{"formula": "Ge2C3", "sg": "Imma", "xc": "r²SCAN", "remark": "without LO-TO splitting", "highest optical phonon frequency at Γ [1/cm]": 992}